Si(001)-2×1 with adsorbed H on all spectator sites, band of the bend of SiH bonded to Cl and two Si (the higher in wavenumber of 2 such; one mode per cell) at the reacting site before the step Cl* + H* → HCl(g) (with both atoms from the first of two neighbouring top atoms that aren't dimerised (SiH-Cl and SiH-H); each site atom also has an outer H), supercell cross-section 2.4 nm²
functional: PBEsol
harmonic wavenumber: 715 cm-1

α-cristobalite SiO2(101) with 4.9 single silanols per nm², band of the antisymmetric Si-O stretch of O bonded to two Si (one mode per cell) at the reacting site after the step O-SiH3* + H2O → O-SiH2(OH)* + H2 (earlier: SiH3(NiPr2) binds at O-H and loses NiPr2 as HNiPr2), 1.6 nm² cell
functional: PBEsol
remark: such values missed their lab check in r2SCAN+rVV10; the product may have lower forms
harmonic wavenumber: 1146 cm-1

(0001) face of beta-Si₃N₄ carrying 6.0 NH₂ sites and 6.0 NH sites per nm², band of the scissor of NH2 bonded to Si (6 modes per cell) at the reacting site after the step N-MoF5* + NH3 → N-MoF4(NH2)* + HF (earlier: MoF6 binds at N-H and loses F as HF; one surface proton had also moved), supercell cross-section 1.5 nm²
functional: r2SCAN+rVV10
remark: such values missed their lab check in r2SCAN+rVV10; the product may have lower forms
harmonic wavenumber (intensity-weighted mean): 1572 cm-1
harmonic wavenumber with D in place of H: 1178 cm-1